{"compound": "Ta→Ni substitution (Ta in place of Ni) at the Σ3 (112)[1-10] symmetric tilt GB in CsCl-structure NiAl", "system": "0.80 nm² per solute atom", "method": "r2SCAN", "remark": "not checked against measurements", "segregation energy from a substitutional site in bulk NiAl (negative if bound) (most stable site) [eV]": -0.85}
{"compound": "the first transition state in the aqueous oxidation of the Ge-Ge bond of Ge(OH)3-GeH3 (a cluster model of germanium) by H2O2 with NH3", "system": "3 further explicit waters, etchant at 1 mol/L, its parts already together, multistep oxidation; at this point: Ge-O forms and H transfer", "method": "ωB97M-V/SMD//B3LYP-D4", "Ge-Ge Wiberg bond order (bond to the leaving group)": 0.91, "intrinsic atomic orbital charge on the central Ge [e]": 1.33, "intrinsic atomic orbital charge on the leaving Ge [e]": 0.27, "Ge-O Wiberg bond order (forming bond)": 0.10}
{"compound": "c-boron nitride", "system": "interstitial Mg, with 1 × 10²⁰ cm⁻³ of charge-neutral defects", "method": "PBEsol (partly with r2SCAN force constants) + T-matrix and Boltzmann transport", "remark": "the same calculation in r2SCAN missed its lab check; from a small supercell, whose images affect the defect strongly", "mean phonon-defect scattering rate from the force-constant change alone (3 THz) [ns⁻¹]": 1.3, "mean phonon-defect scattering rate from the force-constant change alone (4 THz) [ns⁻¹]": 4.5, "mean phonon-defect scattering rate from the force-constant change alone (6 THz) [ns⁻¹]": 32, "mean phonon-defect scattering rate from the force-constant change alone (8 THz) [ns⁻¹]": 160, "mean phonon-defect scattering rate from the force-constant change alone (12 THz) [ns⁻¹]": 280, "mean phonon-defect scattering rate from the force-constant change alone (16 THz) [ns⁻¹]": 240}
{"compound": "a Si dangling bond (backed by three Si) near the interface of SiO2 on Si(001) (model 3)", "system": "0.8 Å into the Si from interface 2, total charge 0, reaction: Si• + HCl → Si-Cl + H", "method": "r2SCAN", "remark": "one path at one site in one model; the start was held apart, and is no minimum; the released atom ends up bonded, not free; may include a change elsewhere in the stack; only H's modes are counted; not checked against measurements", "zero-point correction to the forward barrier (with hydrogen) [eV]": -0.097, "zero-point correction to the forward barrier (with deuterium) [eV]": -0.068, "zero-point correction to the reverse barrier (with hydrogen) [eV]": -0.055, "zero-point correction to the reverse barrier (with deuterium) [eV]": -0.039, "zero-point correction to the reaction energy (with hydrogen) [eV]": -0.041, "zero-point correction to the reaction energy (with deuterium) [eV]": -0.029}
{"compound": "GaN(0001) surface with 3/4 of the topmost Ga atoms terminated by OH and the remaining 1/4 by H2O", "system": "Cl atom (bonded to Ga of the surface; accepting an H bond from O) of reacted SiMe3Cl (split into C3H10OSi (with OH from the slab, with no bond to the surface) and Cl (on Ga)), at a coverage of 0.95/nm²", "method": "r2SCAN+rVV10", "remark": "the slab has an unscreened polarization field; the surface is metastable, as it has a lower form; other products may be lower", "bond length Cl-Ga (to the surface) [Å]": 2.20, "hydrogen-bond length from H to its acceptor (accepted from O) [Å]": 2.53, "height above the adsorbate-free surface's top heavy atom [Å]": 0.3}
{"compound": "Al0.67Sc0.33N (wurtzite), Ca content 2.08% and Si content 2.08% of cation sites", "system": "fully relaxed, one Al30Sc16SiCaN48 SQS, lowest unconstrained polarization switching pathway found for 48 f.u.", "method": "r2SCAN+rVV10", "volume per cation site (at the transition state) [Å³]": 23.45, "c/a ratio (at the transition state)": 1.518, "calculated band gap (at the transition state) [eV]": 3.25}
{"compound": "thermal ALD of platinum on the (111) surface of Pt from trimethyl(cyclopentadienyl)platinum(IV) and then N2H4", "system": "doses: 10 Pa for 2 s then 100 Pa for 10 s, with 5 s purges", "method": "a mean-field microkinetic model on rev-vdW-DF2 (worse than guessing on published processes)", "remark": "this model missed its lab check; the precursor already loosens a ligand as it lands; the model has no sink for the precursor's carbon, so any that stays limits growth; no sign that the precursor is stable; rests on which adsorbates are assumed to crowd each other; the precursor may go on decomposing, so the real window may end far lower; the film may be impure", "highest temperature of the ALD window (scanned from 50 to 400 °C) [°C]": 400}
{"compound": "amorphous In-Ga-Zn oxide (In:Ga:Zn = 1:2:1)", "system": "In atom (bonded to 5 O at 2.09 to 2.19 Å), defect-free, quenched sample 8", "method": "LAK on r2SCAN geometries", "remark": "such values missed their lab check, which had only other elements; a learned potential made the glass", "quadrupole coupling C_Q of ¹¹⁵In [MHz]": 248}
{"compound": "a-SiO2 slab carrying 1.4 free OH per nm² of surface", "system": "etch step (*O)Si(OH)3 + H2O(g) → *OH + Si(OH)4(g) (H2O breaking the last Si-O back bond, with a neighbouring group of the surface as the proton's relay; once the site has reacted with 2 H2O), scission of the 1.64 Å bond at the Si with starting Si-O bonds of 1.62, 1.63, 1.63 and 1.64 Å, in-plane cell area 1.45 nm²", "method": "r2SCAN+rVV10", "remark": "one patch of a glass that a learned potential made; one site of one small amorphous model; the surface is metastable, as it has a lower form", "length of the new O-H bond in the product (shorter of two) [Å]": 0.96, "length of the new O-H bond in the product (longer of two) [Å]": 0.97}
{"compound": "titanium diboride (TiB2)", "space_group": "P6/mmm", "system": "dissolved Ir, chemical-potential range limited by precipitation of the pure elements or by vacancies forming spontaneously, without other compounds as competing phases", "method": "PBEsol on r2SCAN geometries", "remark": "the same calculation in r2SCAN missed its lab check; may not be converged with the cell's size; this route is in doubt", "equilibrium activation energy of diffusion by Ti vacancies, from its most stable site (Ti-rich) [eV]": 10.67, "equilibrium activation energy of diffusion by Ti vacancies, from its most stable site (B-rich) [eV]": 7.06}
{"compound": "Hf(NH2)(HI)I3* → Hf(NH2)I3* + HI* on Hf/N-terminated HfN(100)", "method": "RPBE//rev-vdW-DF2", "remark": "freeing the products takes more than this barrier; only an estimate, as no saddle converged; a reactant or product has no intact minimum; the top lies below the separated reactants or products", "activation barrier from the adsorbed reactant [eV]": -0.04}
{"compound": "the gas-phase addition WOF4 + Si2H6 → W(SiH3O)(SiH3)F4", "method": "r2SCAN-D4//ωB97X-D3(BJ) (ωB97X-V for some structures)", "remark": "not checked against measurements", "activation enthalpy at 298 K (from separated reactants, singlet path) [kJ/mol]": 152.2}
{"compound": "bare (111) face of Cu2O", "system": "surface O atom (bonded to Cu, and to C and Ga of the adsorbate; 1.1 Å above the adsorbate-free surface's top heavy atom) beside reacted GaMe3 (split into C2H6Ga (on O) and CH3O (with O from the slab, with no bond to the surface)), at a coverage of 0.81/nm²", "method": "r2SCAN+rVV10", "remark": "another termination may be more stable; the surface is metastable, as it has a lower form; includes a rearrangement of the slab; other products may be lower", "bond length O-Cu [Å]": 1.84, "bond length O-C (to the adsorbate) [Å]": 1.43, "bond length O-Ga (to the adsorbate) [Å]": 1.98}
{"compound": "hydrogen transfer from adsorbed CH2OH to the Si-terminated HfSi(210) surface (b < c < a setting) to form adsorbed HCHO", "method": "optB88-vdW//rev-vdW-DF2", "remark": "the same calculation in rev-vdW-DF2 missed its lab check", "activation barrier from the adsorbed reactant [eV]": 0.65}
{"compound": "Al7BN8", "space_group": "Cm", "system": "Ni-on-B substitution, atomically ordered alloy", "method": "r2SCAN", "unpaired electrons (charge +1)": 2, "unpaired electrons (charge 0)": 3, "unpaired electrons (charge -1)": 2, "unpaired electrons (charge -2)": 1, "local moment on the Ni atom (charge +1, in its PAW sphere) [μB]": 1.39, "local moment on the Ni atom (charge 0, in its PAW sphere) [μB]": 1.79}
{"compound": "SiH3Cl* dissociation to SiH3* + Cl* on the (111) face of Si-terminated CoSi2 carrying 0.7 diisopropyl-diazabutadiene per nm²", "system": "1.49 nm² cell, iPr-dad: 1,4-diisopropyl-1,4-diazabutadiene", "method": "optB88-vdW//rev-vdW-DF2", "remark": "not checked against measurements", "reaction energy (each species adsorbed separately) [eV]": -0.72}
{"compound": "a-InGaZnO (In:Ga:Zn = 1:3:2)", "system": "O atom (bonded to 1 In and 2 Ga; 2.79 Å from the defect) at an O vacancy holding one H (charge -1; as H on metal; the missing O was bonded to 2 Ga and 2 Zn; nearest metals Ga at 1.8 Å, Zn at 2.2 Å, Ga at 2.4 Å, Zn at 3.3 Å and Ga at 3.6 Å)", "method": "r2SCAN", "remark": "not checked against measurements; a learned potential made the glass; metals trap two of the electrons, and in HSE06 such forms are almost never as stable as charge +1; without the cell's charged background, about 0.2 eV higher per unit of positive charge; with the core hole its sign may differ", "initial-state O 1s binding-energy shift (relative to its element's mean in the defect-free film) [eV]": 0.09, "initial-state O 1s binding-energy shift (relative to the same atom without the defect) [eV]": -0.03}
{"compound": "monoclinic hafnium(IV) oxide", "space_group": "P2_1/c", "system": "defect pair of a C-on-O substitution and a Lu-on-Hf substitution, charge +3, on the O site with 3 Hf at 2.04 to 2.14 Å, atom: C with 2 O at 1.32 to 1.33 Å and 2 Hf at 2.39 to 2.65 Å, part of the defect", "method": "HSE06 ΔSCF on r2SCAN geometries", "remark": "such values missed their lab check", "core-level C 1s binding-energy shift (relative to interstitial C at charge +4) [eV]": -2.98}
{"compound": "PSG with a 1:8 P:Si atomic ratio (modeled as Si32P4O74)", "system": "reaction Si-O + CH3OH → Si-OCH3 + H-O of one molecule with one Si-O bond, 3-bond average, typical sites", "method": "r2SCAN+rVV10", "remark": "barely checked against measurements; the glass is a bond-switching model; probably about 0.2 eV too low, to judge by coupled cluster on molecules", "transition-state energy (relative to the free gas and the empty glass) [eV]": 1.65, "activation barrier (from the molecule's lowest state beside the bond) [eV]": 2.17}
{"compound": "reaction N2H4* → NH2NH* + H* on Ru(0001) precovered with 1.3 DMBD per nm²", "system": "1.59 nm² cell, dmbd: 2,3-dimethylbutadiene", "method": "rev-vdW-DF2", "N-H distance in the transition state (breaking bond) [Å]": 1.49, "magnitude of the transition state's imaginary frequency (rigid slab) [cm-1]": 1232, "net Bader charge on the adsorbate in the transition state [e]": -0.19, "zero-point correction to the forward barrier [eV]": -0.26}
{"compound": "substrate-free ZrO2 film 6 cation layers thick, cut parallel to the (101) plane of the tetragonal P42/nmc crystal", "system": "1 La replacing Zr plus 1 F replacing O per 45 Å² cell, dopants one cation layer below the surface, no adsorbates, indices w.r.t. the 3.6 × 3.6 × 5.2 Å cell", "method": "r2SCAN+rVV10", "remark": "not checked against measurements; the k-mesh can miss a band edge", "ionisation energy (face near the dopants) [eV]": 6.80, "ionisation energy (far face) [eV]": 6.51, "electron affinity (face near the dopants) [eV]": 3.19, "electron affinity (far face) [eV]": 2.90, "calculated band gap (counting any surface states) [eV]": 3.62}
{"compound": "clean GaAs(110) surface after uptake of 17.7 O atoms/nm²", "system": "reaction H2O(g) → O(surface) + H2(g), surface area of 1.35 nm² per cell", "method": "HSE06//r2SCAN+rVV10", "remark": "r2SCAN+rVV10 missed its lab check on metals; a rebuilt layer, which a real surface needn't reach", "mean reaction energy (from zero up to this coverage) [eV]": 0.36}
{"compound": "4H-carborundum", "system": "defect pair of a Be-on-Si substitution and a S-on-C substitution, 4H polytype, charge +1, spin 1/2, on the hexagonal site of Si and the quasi-cubic site of C, about C1 symmetry, nucleus: S with 1 Be at 2.09 Å and 3 Si at 2.17 to 2.19 Å, part of the defect, 3.08 Å from the atom with the most spin", "method": "PBEsol on HSE06 geometries", "remark": "the isotropic part lacks core polarization", "isotropic ³³S hyperfine coupling a [MHz]": 1.62, "axial ³³S hyperfine coupling b (A∥ = a + 2b) [MHz]": 2.52}
{"compound": "elementary step SiH2Cl2* → SiHCl2* + H* on tetragonal WSi2(112) (Si termination) with CO pre-adsorbed at 9.6 per nm²", "system": "in-plane cell area 1.24 nm²", "method": "harmonic transition-state theory on rev-vdW-DF2", "remark": "this method missed its lab check on clean surfaces' barriers; the surface itself rearranges; the layer rearranges into a lower form than its reference; the layer has a lower arrangement that the search missed; counts from the reactant's rearranged layer; the top may be too high, as its layer is in a higher form than the reactant's; the search may have missed a lower arrangement of the layer; may include a further rebuilding of the surface; the layer is metastable; only an estimate, as no saddle converged", "log10 of the forward rate constant in s⁻¹ (200 °C)": -5.2, "log10 of the forward rate constant in s⁻¹ (300 °C)": -2.3, "log10 of the forward rate constant in s⁻¹ (400 °C)": -0.3}
{"compound": "the reaction Ni(PF3)4(g) + SiH2Cl2(g) → NiSi(s) + 4 PF3(g) + 2 HCl(g)", "method": "optB88-vdW//rev-vdW-DF2", "remark": "this method missed its lab check, putting depositions too far uphill", "reaction free energy with each gas at 1 bar (200 °C) [eV]": -0.64, "reaction free energy with each gas at 1 bar (300 °C) [eV]": -1.23, "reaction free energy with each gas at 1 bar (400 °C) [eV]": -1.81}
{"compound": "amorphous Al2O3 with 7.2 F per nm²", "system": "C atom (bonded to H, 2 C and Mg; C-C 1.42 Å, C-Mg 2.36 Å; one of 5 alike) of intact adsorbed MgCp2, coverage 0.90 per nm²", "method": "r2SCAN ΔSCF on r2SCAN+rVV10 geometries", "remark": "not checked against measurements; one small patch, and a learned potential made the glass; the surface is metastable, as it has a lower form; partly dissociated, with a bond stretched by over 18%; a bond of the surface opens", "core-level C 1s binding-energy shift (relative to C bonded to H, 2 C and Mg in gaseous MgCp2) [eV]": 0.24, "initial-state part of the C 1s shift (relative to C bonded to H, 2 C and Mg in gaseous MgCp2) [eV]": 0.93, "final-state (screening) part of the C 1s shift (relative to C bonded to H, 2 C and Mg in gaseous MgCp2) [eV]": -0.69}
{"compound": "amorphous indium-gallium oxide (2:1 In:Ga)", "system": "In atom (bonded to 6 O; 3.56 Å from the defect) at an O vacancy holding one H (charge -1; as H on metal; the missing O was bonded to 1 In and 2 Ga; nearest metals In at 1.7 Å, Ga at 1.9 Å, Ga at 2.4 Å, In at 3.2 Å and Ga at 3.4 Å)", "method": "r2SCAN", "remark": "not checked against measurements; a learned potential made the glass; it may ionize in a larger cell; metals trap two of the electrons, and in HSE06 such forms are almost never as stable as charge +1; without the cell's charged background, about 0.2 eV higher per unit of positive charge; with the core hole its sign may differ", "initial-state In 1s binding-energy shift (relative to its element's mean in the defect-free film) [eV]": 0.22, "initial-state In 1s binding-energy shift (relative to the same atom without the defect) [eV]": 0.04}
{"compound": "reaction MoO2(acac)2* → MoO2(CH3C(O)CHC(CH2)O)(acac)* + H* on Mo(321) precovered with 16.2 B per nm²", "system": "1.67 nm² cell, acac: acetylacetonate", "method": "rev-vdW-DF2", "C-H distance in the transition state (breaking bond) [Å]": 1.71, "magnitude of the transition state's imaginary frequency (rigid slab) [cm-1]": 261, "net Bader charge on the adsorbate in the transition state [e]": -1.59, "zero-point correction to the forward barrier [eV]": -0.14}
{"compound": "zinc monoxide (ZnO)", "space_group": "P6_3mc", "system": "wurtzite phase, sheared on the (0001) plane in the [1-100] direction under 4 GPa constant confining pressure, remaining stresses relaxed, stress and strain measured from the hydrostatically compressed state", "method": "r2SCAN", "remark": "on a k-mesh that may miss the band edges", "calculated band gap (at 17.5% shear strain) [eV]": 1.14, "calculated band gap (at 21% shear strain) [eV]": 1.13, "calculated band gap (at 24.5% shear strain) [eV]": 1.13, "calculated band gap (at 28% shear strain) [eV]": 1.13, "calculated band gap (at 31.5% shear strain) [eV]": 1.14, "calculated band gap (at 35% shear strain) [eV]": 1.15}
{"compound": "reaction Rh(EtCp)(cod)* → Rh(cod)* + (EtCp)* on Rh(111) precovered with 5.7 NH per nm²", "system": "1.57 nm² cell, cod: 1,5-cyclooctadiene", "method": "rev-vdW-DF2", "remark": "this method missed its lab check on clean surfaces' barriers; the saddle is mainly another motion than the bond's breaking", "activation barrier from the adsorbed reactant [eV]": 1.24}
{"compound": "intermediate in the aqueous oxidation of the Si-Sb bond of SiH2(OH)-SbH2 (a cluster model of antimony-doped silicon) by H2O2 with HCl", "system": "3 further explicit waters, etchant at 1 mol/L, its parts already together, multistep oxidation; at this point: adduct", "method": "B3LYP-D4/C-PCM", "Si-Sb distance (bond to the leaving group) [Å]": 2.609}
{"compound": "F_O defect in a-In-Zn-O (In/Zn = 2/1)", "system": "Fermi level at E_c, μ referenced to ½E[F2] and ½E[O2]", "method": "HSE06", "remark": "a learned potential made the glass; not checked against measurements; some sites trap no further electrons", "standard deviation over sites of the formation energy (charge +1) [eV]": 0.25}